DFT results

| compound | system | method | rise of the AlBr (at 23.26 fs) [Å] | rise of the AlBr (at 46.64 fs) [Å] | rise of the AlBr (at 73.91 fs) [Å] | rise of the AlBr (at 101.18 fs) [Å] | rise of the AlBr (at 140.14 fs) [Å] | rise of the AlBr (at 186.89 fs) [Å] |
|---|---|---|---|---|---|---|---|---|
| initially adsorbate-free Al(111) slab with Br added at an areal density of 4.8 nm⁻² | recoil ejection of AlBr from the surface, recoil of 3.276 eV along the outward normal given to the entire AlBr group with the ligands it shares with neighbours, 7 Al–Al and 1 Br–Al surface bonds, Al 3.38 Å beneath the top atom, cell area 0.83 nm², 0 K, one trajectory | r2SCAN molecular dynamics | 0.55 | 1.05 | 1.57 | 2.02 | 2.54 | 3.02 |